crystal; symmetry; case; theory; remark; result; experimental value
hcp Au; P6_3/mmc; (0001)-oriented surface, 4.8 Å thin film; GGA-PBEsol; doubtful; density of states within about 0.2 eV of the Fermi level 0.310 states/eV per atom; -
RuFe2Ni; P4/mmm; -; AM05; -; "density of states within about 0.2 eV of the Fermi level 1.752 states/eV per atom; mean Fermi velocity 1.779 10⁵ m/s; spin polarisation near the Fermi level -24.08 %; largest spin moment on one atom 2.751 μB"; -
NbW2CN2; C2; (100)-oriented surface, 9.1 Å thin film; r²SCAN; -; density of states within about 0.2 eV of the Fermi level 0.363 states/eV per atom; -
CuScAsCl; R3m; free-standing 2D crystal, 1L; r²SCAN; -; "density of states within about 0.2 eV of the Fermi level 0.472 states/eV per atom; spin polarisation near the Fermi level 44.92 %; largest spin moment on one atom 0.284 μB"; -
Y2PtZn; P4/mmm; (110) surface, 10.1 Å film; r²SCAN; -; density of states within about 0.2 eV of the Fermi level 0.744 states/eV per atom; -
YFe2Si2; I4/mmm; (100)-oriented surface, 7.8 Å thin film; GGA-PBEsol; doubtful; density of states within about 0.2 eV of the Fermi level 1.261 states/eV per atom; -
NiCoB2; P21/m; -; GGA-PBEsol; -; density of states within about 0.2 eV of the Fermi level 0.465 states/eV per atom; -
Fe3Ni2; C2/m; -; AM05; -; "density of states within about 0.2 eV of the Fermi level 1.140 states/eV per atom; spin polarisation near the Fermi level -45.51 %; largest spin moment on one atom 2.506 μB"; Fe0.6Ni0.4 (alloy, Fm-3m): ordered moment 2.44 μB (polycrystal, for Fe, 298 K, disordered, neutron scattering)
HfSeTe; P3m1; -; DFT-LDA; -; "density of states within about 0.2 eV of the Fermi level 0.249 states/eV per atom; mean Fermi velocity 4.688 10⁵ m/s"; -
W; -; (111)-oriented slab, thickness ≈ 7 Å, Nb substituted for the outermost W; GGA-PBE; doubtful; density of states within about 0.2 eV of the Fermi level 0.630 states/eV per atom; -
PtNiSi2; Pmc2_1; -; DFT-LDA; -; density of states within about 0.2 eV of the Fermi level 0.231 states/eV per atom; -
CaBi2; Cmcm; -; GGA-PBEsol; doubtful; density of states within about 0.2 eV of the Fermi level 0.397 states/eV per atom; -